| crystal | symmetry | case | method | remark | ΔE_sub [eV] |
|---|---|---|---|---|---|
| TiNb2Ru4Al | R-3m | Pb atom occupying an Al lattice site, 1 out of 4 | vdW-DF | doubtful: it includes the strain energy of another functional's geometry | 3.61 |
| 4H-ZnS | P6_3mc | Sc atom occupying a Zn lattice site (site 2 of 2), 1 out of 16 | r2SCAN+rVV10 | - | -0.48 |
| MgCu2SiSe4 | Pmn2_1 | O atom occupying a Se lattice site (site 3 of 3), 1 out of 16 | r2SCAN+D4 | doubtful: it includes the strain energy of another functional's geometry | -1.95 |
| CaTi2O4 | Cmcm | Cu substituting for Ca, 1 in 6 | PBEsol | - | 4.49 |
| TiCu6Al | Pmm2 | Si atom occupying an Al lattice site, 1 out of 4 | MACE-MPA-0 (machine-learned potential) | - | 0.65 |
| Nb6RuIn | Pm-3 | Cu substituting for Ru, 1 in 4 | PET-OMat-S (machine-learned potential) | - | 1.04 |
| Mn2Pd4SnSb | R-3m | Cd substituting for Sb, 1 in 4 | PET-OMat-S (machine-learned potential) | - | 0.07 |
| ordered HfS1.25Se0.75 | P3m1 | Sc atom occupying a Hf lattice site (site 2 of 4), 1 out of 12 | OFR2 | doubtful: it includes the strain energy of another functional's geometry | 0.41 |
| AgSn5 | Fmmm | In atom occupying an Ag lattice site, 1 out of 4 | PET-OMAD-S (machine-learned potential) | - | 0.30 |
| HfZr4NbN6 | P3m1 | S substituting for N (site 5 of 6), 1 in 18 | SevenNet-0 (machine-learned potential) | doubtful | 1.35 |
| MgHfPd2 | P6_3/mmc | Cu atom occupying a Pd lattice site, 1 out of 16 | r2SCAN+SOC | doubtful: it includes the strain energy of another functional's geometry | 1.09 |
| ordered In0.6Al0.4P | Cm | Sn atom occupying an Al lattice site (site 1 of 2), 1 out of 6 | r2SCAN | - | 1.89 |
| CaNiGe | P4/nmm | Ga atom occupying a Ge lattice site, 1 out of 8 | LDA | doubtful: it includes the strain energy of another functional's geometry | 0.21 |
| PtPd3Ga4 | R3 | In atom occupying a Pd lattice site, 1 out of 12 | HSE06 | doubtful | 1.94 |
| AgGa2Se4 | P-42m | Au atom occupying an Ag lattice site, 1 out of 4 | LDA | doubtful: it includes the strain energy of another functional's geometry | 0.17 |
| wurtzite-derived Mg2PN3 | - | Co atom occupying a Mg lattice site, 1 out of 12 | r2SCAN+rVV10 | - | 2.81 |
| Ag2HgGeSTe3 | Cm | Cl atom occupying a S lattice site, 1 out of 4 | PET-OMat-S (machine-learned potential) | - | -0.59 |
| CuIn4AlSe8 | P-42m | S atom occupying a Se lattice site (next to 1 Cu and 2 In), 1 out of 16 | r2SCAN | - | -0.11 |
| Mg2Pt9Ag | P4/mmm | In atom occupying a Mg lattice site, 1 out of 8 | r2SCAN+SOC | doubtful: it includes the strain energy of another functional's geometry | 0.96 |
| La4CuZn | P4/mmm | Cd atom occupying a Cu lattice site, 1 out of 4 | vdW-DF-cx | doubtful: it includes the strain energy of another functional's geometry | -0.36 |
| HfSnS2Se2 | C2 | As atom occupying a S lattice site (3-fold site), 1 out of 8 | SevenNet-l3i5 (machine-learned potential) | - | 1.35 |
| ordered Mg0.5Hg0.5S | P1 | Ag atom occupying a Mg lattice site (site 1 of 2), 1 out of 8 | HSE06 | - | 4.19 |
| laitakarite (Bi4Se3) | R-3m | W substituting for Bi (3-fold site), 1 in 16 | r2SCAN+rVV10 | - | 4.06 |
| KAg2AlF6 | R-3 | Cs substituting for K, 1 in 4 | optB88-vdW | doubtful: it includes the strain energy of another functional's geometry | 0.34 |
| B11 TiAg | - | In atom occupying a Ti lattice site, 1 out of 16 | r2SCAN+D3(BJ)-ATM | - | 0.13 |
| ordered In0.4Al0.6P0.4As0.6 | Cm | Si atom occupying a P lattice site (next to 4 Al), 1 out of 6 | PBEsol | doubtful | 1.95 |
| LaAu6Si2 | P4/mmm | Ga substituting for Si, 1 in 8 | HSE06 | - | -0.20 |
| γ2-Mn5Al8 | R3m | Ir atom occupying an Al lattice site (next to 9 Al and 3 Mn), 1 out of 16 | SevenNet-l3i5 (machine-learned potential) | - | -2.12 |
| V4In2CN | P-3m1 | P substituting for C, 1 in 4 | LDA | doubtful: it includes the strain energy of another functional's geometry | 1.37 |
| Ti2HgCl4 | P-1 | Br atom occupying a Cl lattice site (site 2 of 2), 1 out of 16 | LDA | doubtful: it includes the strain energy of another functional's geometry | 0.53 |
| BaSr2Cu | R3m | Sc atom occupying a Sr lattice site (site 1 of 2), 1 out of 14 | HSE06 | - | 0.91 |
| ordered Zr0.5Ti0.5Se2 | P2/m | Hf atom occupying a Zr lattice site, 1 out of 4 | vdW-DF | doubtful: it includes the strain energy of another functional's geometry | 0.07 |